DFT results

formula  symmetry  case  theory  remark  result
HZO  P21, no. 4  lead-on-hafnium substitution (Pb_Hf), ordered alloy  r2SCAN with HSE06 band edges  -  zero-phonon line energy E_ZPL for capture of a hole by the defect with charge -2 2.86 eV; relaxation energy E_rel (hole capture, initial charge -2) 0.81 eV; average phonon energy ⟨ħω⟩ for hole trapping at a defect of charge -2 63 meV; lower-bound Huang-Rhys factor for capture of a hole by the defect with charge -2 12.9; classical nonradiative hole-trapping barrier (defect charge -2 before capture) 1.31 eV; emission bandwidth at 300 K for hole capture by a center of charge -2 0.58 eV
bare Ir(111) surface  -  Ti atom (in C6H18N3Ti; bonded to 3 N, and to 3 Ir of the surface) of the adsorbed product of the step Ti(NMe2)4 → Ti(NMe2)3* + NMe2*, at a coverage of 0.98/nm²  PBEsol ΔSCF on r2SCAN+rVV10 geometries  not checked against measurements; the product may have lower forms; less sure for a transition metal in a compound  core-level Ti 2p3/2 binding-energy shift (relative to Ti bonded to 4 N in gaseous Ti(NMe2)4, after adding the adsorbate-free surface's work function) 0.04 eV
Si(100)-(2×1), with one H on each dimer atom  -  reaction Si-H* + GaEt3 → Si-Et* + GaHEt2 (ligand's swap with surface hydrogen), 1.18 nm² cell  rev-vdW-DF2//r2SCAN+rVV10  not checked against measurements  energy change on reactant adsorption (adsorbed minus separated) -0.64 eV; overall reaction energy ΔE (isolated reactants → isolated products) -0.25 eV; reaction energy ΔE at the best site sampled, with reactants and products at infinite separation -0.29 eV; relative energy of the adsorbed product state before desorption (separated reactants = 0) -0.65 eV; E_des of the gas-phase product 0.40 eV
the reaction HI* → H* + I* on Ru(0001) precovered with 2.5 acac per nm²  -  1.59 nm² cell, acac: acetylacetonate  rev-vdW-DF2  not checked against measurements; an adsorbed state may be short-lived; only a state on top of the layer, and a chemisorbed one may have been missed  ΔE of reaction with adsorbates at infinite separation -2.40 eV